Q: What does DFT-LDA give for Al₄As₃Sb (space group P4̄3m)?
A: The G_VRH is 39.56 GPa, the E_VRH is 99.60 GPa, the C11 is 105.2 GPa, the C12 is 50.64 GPa, the C44 is 50.74 GPa and the Poisson's ratio νH in the Hill approximation is 0.259.